Calculated properties

Task: estimate the r2SCAN result for GdPd2Al3 in P6/mmm (remark: the magnetic order is undecided).
Answer: maximum local moment m<sub>max</sub> 7.11 μB, magnetisation μ<sub>0M</sub> 0.00 T, modulus of the electron spin polarization P(E<sub>F</sub>) 0.00 % and FM stabilisation energy against the most favourable competing order -4 meV per magnetic atom